Calculations on Al2PAs (R3m) with LDA yield an ε_∞ (isotropic average) of 8.927 and a mean long-wavelength refractive index of 2.988.